compound	case	functional	remark	In 3d binding energy relative to the average for indium in the defect-free film [eV]
amorphous InGaZnO₄ with a low mass density of 5.53 g cm⁻³	In atom (neighbours O at 2.03, 2.10, 2.13 and 2.18 Å; H at 1.94 Å; nearest metal In at 3.21 Å; 1.94 Å from the defect) at an O vacancy holding one H (charge -1; as H on metal; the missing O was bonded to 3 In and 1 Zn; nearest metals In at 1.7 Å, Zn at 2.0 Å, In at 2.5 Å, In at 2.7 Å and In at 2.8 Å)	r2SCAN ΔSCF	not checked against measurements; a learned potential made the glass; it may ionize in a larger cell; metals trap two of the electrons, and in HSE06 such forms are almost never as stable as charge +1; without the cell's charged background, about 0.2 eV higher per unit of positive charge	-0.20